{"compound": "Ga4Al2P5As", "space_group": "#156", "method": "r²SCAN", "a [Å]": 3.871, "unit-cell parameter c [Å]": 19.15}
{"compound": "WPd4", "system": "(001) thin film, approximately 8 Å thick", "method": "r²SCAN", "work function Φ [eV]": 4.86}